Simulation summary

Crystal, Space group, Method, Lowest optical phonon at the zone centre (negative if imaginary) [cm⁻¹]
AuCu5Sn2, Amm2, GGA-PBEsol, 60.19